Relaxed structures from a DFT study of a free-standing (101) film of 8 cation layers cut from polar orthorhombic (Pca21) Hf0.5Zr0.5O2; polar axis c, Hf and Zr in alternate planes, at -1.5% biaxial strain, with 1 × (OH⁻ added on the positive face and H⁺ added on the negative face) per 36 Å² cell

They can include metastable forms, forms that only their symmetry keeps from distorting, and reference structures, such as a clean host or a free molecule. Many lattices were held, and may come from another functional. Learned potentials proposed many of the starting structures, and made any amorphous part.

A bulk crystal (Hf0.5Zr0.5O2), relaxed in r2SCAN+rVV10 with the lattice of the film's plane held:
{"group": "Pc", "cell": {"a": 5.054, "b": 4.963, "c": 5.247, "beta": 91.42}, "sites": [["Hf", "2a", 0.7561, 0.2687, 0.0347], ["O", "2a", 0.005, 0.456, 0.7368], ["O", "2a", 0.3883, 0.0788, 0.1264], ["O", "2a", 0.5086, 0.4578, 0.7641], ["O", "2a", 0.8867, 0.0722, 0.3692], ["Zr", "2a", 0.2571, 0.2689, 0.4687]]}

A film (8 Hf, 32 O and 8 Zr atoms), relaxed in r2SCAN+rVV10:
48
Lattice="4.9631 0 0 0 7.1946 0 0 0 29.4" pbc="T T F"
O 1.93 5.95 6.993
O 4.563 3.177 7.84
Zr 1.281 4.201 7.825
O 2.109 2.074 7.911
Hf 1.299 0.225 8.198
O 0.077 5.77 8.635
Zr 3.583 2.36 9.426
O 2.422 4.286 9.441
O 2.533 0.035 9.734
O 0.088 0.967 9.739
Hf 3.803 5.619 10.181
O 4.715 3.811 10.603
O 2.382 2.271 11.177
Zr 1.383 0.446 11.606
O 4.786 6.31 11.805
O 2.358 5.461 11.852
Hf 1.208 3.717 12.002
O 0.248 1.901 12.559
O 2.574 0.432 13.242
Zr 3.604 5.689 13.574
O 2.593 3.508 13.735
O 0.175 4.332 13.708
Hf 3.817 1.856 14.024
O 4.749 0 14.521
O 2.413 5.669 15.205
Zr 1.385 3.774 15.51
O 2.395 1.626 15.714
O 4.794 2.473 15.713
Hf 1.204 7.137 15.946
O 0.248 5.297 16.506
O 2.561 3.716 17.172
Zr 3.61 1.878 17.532
O 0.245 0.625 17.617
O 2.643 6.926 17.63
Hf 3.768 5.157 17.927
O 4.754 3.407 18.508
Zr 1.342 7.073 19.347
O 2.582 1.746 19.353
O 2.262 5.008 19.535
O 4.581 6.004 19.622
Hf 1.211 3.306 20.078
O 0.226 1.469 20.333
O 2.202 7.039 21.122
Hf 3.534 1.322 21.372
Zr 3.608 5.322 21.401
O 0.216 4.155 21.517
O 2.703 3.159 21.617
O 4.246 6.908 22.407

A film (8 Hf, 32 O and 8 Zr atoms), relaxed in r2SCAN+rVV10:
48
Lattice="4.9631 0 0 0 7.1946 0 0 0 28.5" pbc="T T F"
O 1.999 5.742 7.003
O 4.573 2.789 7.409
O 2.042 1.958 7.82
Zr 1.095 4.057 7.821
Hf 1.191 0.087 7.93
O 4.756 5.685 8.034
Zr 3.619 2.244 9.103
O 2.48 4.192 9.361
O 4.798 0.588 9.457
O 2.297 7.043 9.573
O 0.02 3.767 9.829
Hf 3.858 5.712 9.803
O 2.574 2.163 10.956
O 0.198 5.905 11.343
Hf 1.402 3.769 11.378
Zr 1.471 0.371 11.507
O 2.688 5.412 11.653
O 0.285 1.967 11.869
O 2.877 0.419 12.964
O 0.359 4.075 13.198
Zr 3.972 5.627 13.255
O 2.819 3.551 13.417
Hf 4.084 1.961 13.505
O 0.337 0.042 13.616
O 2.784 5.78 14.947
Zr 1.591 3.769 15.037
O 0.27 2.211 15.182
O 2.772 1.671 15.345
Hf 1.423 0.129 15.355
O 0.326 5.349 15.493
O 2.717 3.846 16.712
O 0.053 0.292 16.873
Hf 3.922 5.443 16.972
Zr 3.852 2.053 17.17
O 2.5 6.952 17.222
O 0.054 3.67 17.602
O 2.442 1.999 18.738
Zr 1.245 7.171 18.805
O 4.525 5.958 18.934
O 4.885 1.589 19.167
O 2.057 5.171 19.271
Hf 1.057 3.439 19.485
O 2.178 0.127 20.552
Hf 3.479 1.714 20.684
O 4.421 3.758 20.699
Zr 3.549 5.661 20.672
O 2.004 2.942 21.179
O 4.412 0.029 21.497

A film (8 Hf, 32 O and 8 Zr atoms), relaxed in r2SCAN+rVV10:
48
Lattice="4.9631 0 0 0 7.1946 0 0 0 29.4" pbc="T T F"
O 1.973 5.896 6.998
O 4.604 3.126 7.846
Zr 1.322 4.148 7.83
O 2.153 2.023 7.912
Hf 1.342 0.174 8.2
O 0.118 5.721 8.64
Zr 3.626 2.306 9.433
O 2.459 4.229 9.449
O 0.134 0.919 9.741
O 2.577 7.18 9.735
Hf 3.84 5.565 10.183
O 4.753 3.76 10.607
O 2.425 2.215 11.184
Zr 1.417 0.393 11.607
O 4.816 6.266 11.805
O 2.391 5.411 11.851
Hf 1.25 3.662 12.003
O 0.285 1.85 12.561
O 2.602 0.375 13.25
Zr 3.639 5.635 13.575
O 2.632 3.458 13.733
O 0.216 4.287 13.705
Hf 3.848 1.799 14.021
O 4.783 7.142 14.519
O 2.454 5.614 15.21
Zr 1.417 3.722 15.509
O 2.427 1.576 15.711
O 4.824 2.424 15.707
Hf 1.242 7.083 15.941
O 0.283 5.245 16.501
O 2.592 3.662 17.173
Zr 3.644 1.826 17.529
O 0.282 0.574 17.611
O 2.679 6.876 17.626
Hf 3.802 5.104 17.922
O 4.79 3.354 18.501
O 2.618 1.694 19.35
Zr 1.378 7.022 19.343
O 2.298 4.957 19.532
O 4.617 5.951 19.616
Hf 1.247 3.253 20.072
O 0.261 1.417 20.328
O 2.237 6.988 21.118
Hf 3.569 1.271 21.368
Zr 3.642 5.27 21.395
O 0.249 4.101 21.509
O 2.736 3.106 21.614
O 4.282 6.855 22.402

A film (8 Hf, 32 O and 8 Zr atoms), relaxed in r2SCAN+rVV10:
48
Lattice="4.9631 0 0 0 7.1946 0 0 0 27.2" pbc="T T F"
O 0.061 2.004 6.993
O 2.86 6.342 7.037
O 2.48 1.911 7.181
Zr 1.237 3.599 7.411
Hf 1.299 0.269 7.484
O 0.404 5.497 7.582
O 3.021 3.991 8.35
Zr 3.72 2.056 8.796
Hf 3.693 5.822 8.822
O 4.958 0.367 9.133
O 2.445 0.314 9.23
O 0.568 3.171 9.221
O 4.948 5.426 10.623
O 3.043 2.647 10.687
O 2.476 5.348 10.733
Zr 1.206 7.136 10.934
Hf 1.239 3.709 11.088
O 0.556 1.764 11.565
O 3.071 0.27 11.961
Zr 3.697 5.536 12.487
Hf 3.703 2.068 12.611
O 4.948 3.862 12.802
O 2.458 3.765 12.885
O 0.601 6.542 12.87
O 4.944 1.683 14.31
O 2.469 1.591 14.387
O 3.046 6.112 14.358
Zr 1.211 3.417 14.597
Hf 1.217 7.13 14.731
O 0.551 5.211 15.252
O 3.055 3.718 15.636
Zr 3.704 1.763 16.119
Hf 3.677 5.534 16.28
O 4.937 0.104 16.463
O 0.571 2.818 16.539
O 2.445 0.024 16.573
O 2.973 2.307 17.985
O 4.894 5.132 17.971
O 2.449 5.085 18.066
Hf 1.194 3.426 18.431
Zr 1.172 6.849 18.376
O 0.475 1.485 18.862
O 2.869 0.005 19.653
Hf 3.655 1.894 19.765
Zr 3.728 5.201 19.76
O 4.893 3.542 20.036
O 2.456 3.452 20.207
O 0.378 6.269 20.169

A film (8 Hf, 32 O and 8 Zr atoms), relaxed in r2SCAN+rVV10:
48
Lattice="4.9631 0 0 0 7.1946 0 0 0 29.3" pbc="T T F"
O 1.794 5.942 7.008
O 0.237 2.41 7.815
O 2.675 1.539 7.862
Zr 1.085 4.31 7.98
Hf 1.127 0.319 8.058
O 4.713 5.79 8.279
O 2.695 4.183 9.104
Zr 3.682 2.285 9.334
O 2.163 6.896 9.75
O 4.769 0.581 9.855
O 0.079 3.884 10.096
Hf 3.829 5.725 10.051
O 2.294 2.225 10.971
Zr 1.307 0.399 11.517
O 2.606 5.145 11.738
O 0.076 5.91 11.756
Hf 1.151 3.716 11.862
O 0.112 1.885 12.289
O 2.667 0.315 13.023
Zr 3.65 5.569 13.47
O 2.49 3.318 13.64
O 0.07 4.066 13.651
Hf 3.833 1.787 13.892
O 4.84 7.105 14.3
O 2.381 5.556 15.045
Zr 1.373 3.638 15.398
O 2.445 1.455 15.596
O 4.851 2.256 15.621
Hf 1.192 7.025 15.826
O 0.21 5.173 16.344
O 2.582 3.578 17.038
Zr 3.621 1.729 17.414
O 0.231 0.448 17.521
O 2.635 6.769 17.512
Hf 3.778 5.017 17.814
O 4.778 3.264 18.376
O 2.59 1.598 19.234
Zr 1.352 6.921 19.233
O 2.272 4.855 19.42
O 4.593 5.847 19.515
Hf 1.22 3.155 19.963
O 0.232 1.32 20.214
O 2.212 6.89 21.008
Hf 3.543 1.172 21.258
Zr 3.618 5.171 21.288
O 0.222 3.998 21.403
O 2.709 3.007 21.502
O 4.257 6.758 22.292

A film (8 Hf, 32 O and 8 Zr atoms), relaxed in r2SCAN+rVV10:
48
Lattice="4.9631 0 0 0 7.1946 0 0 0 28.6" pbc="T T F"
O 1.597 1.976 6.985
O 2.447 5.532 7.543
Zr 1.213 3.824 7.757
Hf 1.469 0.178 7.899
O 4.277 3.431 8.243
O 0.117 5.914 8.219
O 2.79 0.219 9.394
O 0.49 1.112 9.397
Hf 3.58 5.388 9.445
O 2.061 3.642 9.523
Zr 3.859 2.185 9.897
O 4.452 4.014 10.682
O 2.191 5.495 11.237
O 4.485 6.494 11.165
Zr 1.282 0.209 11.256
O 2.521 1.968 11.416
Hf 1.287 3.663 11.627
O 0.069 1.92 11.87
Zr 3.602 5.605 13.026
O 2.23 0.135 13.107
O 2.66 3.629 13.244
O 0.375 4.589 13.204
Hf 3.597 1.725 13.42
O 4.675 0.028 13.883
O 4.673 2.587 14.93
O 2.693 5.546 14.909
Zr 1.348 3.767 15.037
O 2.324 1.72 15.112
Hf 1.315 7.087 15.209
O 0.33 5.381 15.895
O 2.446 3.666 16.713
O 0.301 0.719 16.808
Zr 3.642 1.909 16.905
O 2.656 7.059 16.971
Hf 3.67 5.229 17.137
O 4.756 3.5 17.717
Zr 1.294 7.158 18.636
O 2.56 1.81 18.686
O 2.23 5.135 18.821
O 4.535 6.079 18.824
Hf 1.207 3.397 19.294
O 0.153 1.565 19.515
O 2.149 7.145 20.424
Hf 3.498 1.428 20.635
Zr 3.583 5.419 20.628
O 0.162 4.207 20.718
O 2.655 3.265 20.877
O 4.26 6.999 21.615
